According to r2SCAN ΔSCF on r2SCAN+rVV10 geometries, a surface Mo atom (bonded to H and 10 Mo; level with the adsorbate-free surface's top heavy atom; one of 6 alike) beside reacted GeH4 (split into GeH (on Mo) and 3 × H (on Mo)) on bare Mo(110) (coverage 0.89 per nm²) (remark: its lab check passed, but had no case like this; other products may be lower) has a Mo 3d5/2 core-level binding energy (CLBE, Fermi-level reference, aligned to one measured peak) of 227.73 eV, a binding energy offset of the molybdenum 3d5/2 photoemission peak from the substrate's own peak of -0.16 eV, an initial-state contribution to the Mo 3d5/2 core-level shift relative to the substrate peak of -0.03 eV and a ΔBE_final(Mo 3d5/2) vs. substrate peak of -0.13 eV.
At the HSE06 + one-dimensional multiphonon theory level, a H–La defect pair (H_{i}–La_{Hf}) in monoclinic hafnia (P2_1/c, no. 14) (total magnetization (μB): 2 for q = +2, 1 for q = +1) (remark: the same atoms are lower as another defect; the host also self-traps holes; from an extrapolated curve; such values missed their lab check badly, and real capture can be far faster) shows a direct NMP hole capture cross section, 300 K, charge state +1 of 4.7e-19 cm², a direct NMP hole capture cross section, 150 K, charge state +1 of 3e-21 cm², a direct NMP hole capture cross section, 450 K, charge state +1 of 4.8e-18 cm², a direct multiphonon hole capture coefficient at 300 K for the defect in charge state +1 of 3.1e-12 cm³/s and a local Arrhenius activation energy of the cross-section for capturing a hole at charge +1, near 300 K of 0.17 eV.
According to optB88-vdW//r2SCAN+rVV10, the reaction Mo(PhEt)2 → Mo(PhEt)* + PhEt (Mo(PhEt)2 = bis(ethylbenzene)molybdenum) on a-TiO2 with an OH site density of 4.1 sites/nm² (1.46 nm² periodic slab model) (remark: not checked against measurements; one patch of a glass that a learned potential made) has a reaction energy to the fully separated products, referenced to the separated reactants of -0.41 eV.
At the B3LYP-D4/C-PCM level, the aqueous cleavage of the Si-N bond of Si(NH2)3-N(SiH3)2 (a cluster model of silicon nitride) by H2PO4⁻ (3 further explicit waters, etchant at 1 mol/L, associative path) (remark: this method missed its lab check; probably overstates the barrier, as another protonated group would leave first; ωB97M-V's Si-N barriers are far below those from measured etch rates) shows a rise in G at 25 °C evaluated between the same two points as the ωB97M-V barrier of 59.2 kJ mol⁻¹.
At the GGA-PBEsol level, an isolated Au adatom on Cl-terminated Si(100)-(2×1) (one Cl per dimer atom) (remark: the same calculation in r2SCAN+rVV10 missed its lab check on barriers; it lies within the top layers, so is no ordinary adatom) shows an adatom migration barrier for hopping in the most favorable direction of 0.293 eV and a hopping diffusion barrier along the second easiest direction of 0.858 eV.
At the optB88-vdW//r2SCAN+rVV10 level, the reaction O-H* + Hf(NEtMe)4 → O-Hf(NEtMe)3* + HNEtMe (Hf(NEtMe)4 = tetrakis(ethylmethylamido)hafnium) at a full inhibitor layer of trimethoxy(propyl)silane (bound by Si(nPr)(OMe)3 + H* → SiC5H13O2* + CH4O; 2.8 per nm²), less one molecule per cell, on a-SiO2 with an OH site density of 4.1 sites/nm² (1.45 nm² periodic slab model) (remark: not checked against measurements; crowded by its periodic images; from a constrained structure, not a true saddle; one patch of a glass that a learned potential made; the slab has a lower form) shows an activation barrier from the adsorbed state of 0.17 eV.
At the ωB97M-V//ωB97X-D3(BJ) level, the gas-phase dissociation SiCl2(NH3)⁻ (in loosely held pieces) → SiCl2⁻ + NH3 (remark: not checked against measurements) shows a fragmentation energy at 0 K of 0.25 eV.
At the r2SCAN+rVV10 level, Ru_2 on NH-terminated TiN(111), NH filling every site of the next N layer (energetically preferred flat adsorption geometry) (remark: an idealized termination) shows a closest Ru···Ru contact within the cluster of 2.30 Å, a closest contact with a surface N atom of 2.02 Å, a total Bader charge of the cluster of 0.78 e, a Hirshfeld-partitioned net spin moment on the supported cluster of 2.4 Bohr magnetons and a cluster/support interaction energy with the isolated cluster kept at its adsorbed geometry (positive for attraction) of 2.33 eV.